GAM gives Sn4CuPd2 (space group R-3m, #166) (+2% biaxial strain in the (11-20) plane) a DOS near E_F (about ±0.2 eV) of 0.409 states/eV per atom, an E(ε) − E(0) of 2.712 meV/atom and a mean in-plane stress σ_∥ (positive = tensile) of 0.893 GPa.

HSE06 predicts that RuIr5Ta2Ge4 (space group I4/mmm, #139) (on the lattice of Ta2Ir5RuSi4) (remark: doubtful) has a DOS near E_F (about ±0.4 eV) of 0.255 states/eV per atom.

r²SCAN gives CoLiN (space group Pmn2_1, #31) a DOS near E_F (about ±0.2 eV) of 0.459 states/eV per atom.

PBEsol gives an atomically thin sheet of InS a theoretical minimum direct band gap of 2.005 eV.